spin-polarised G₀W₀@r2SCAN+U gives V2O3 (C2/c) (start: r²SCAN+U) a margin from the conduction edge up to the lowest empty d level by G0W0 from r2SCAN+U of 0.00 eV.